According to PET-OMat-S (machine-learned potential), NiAs-type MnSe (-1% (0001) biaxial strain) has a strain energy per atom of 0.957 meV per atom and a mean in-plane normal stress in the tension-positive convention of -0.763 GPa.